Calculated properties

| Compound | Space group | Case | Theory | Result |
|---|---|---|---|---|
| tetragonal Na2Zn | I4/mcm | - | PBE | lattice constant a 7.744 Å; c-axis length 5.485 Å; mass density 2.249 g/cc; average nearest-neighbor distance ⟨dNN⟩ 3.050 Å; shortest nearest-neighbor distance 2.742 Å |
| tetragonal InAlN2 | I-42d | neutral Al-on-In antisite (Al_{In}), 32-atom simulation cell | LDA | average displacement of first-nearest-neighbor atoms away from the defect site -0.187 Å; largest atomic shift in the host crystal 0.190 Å |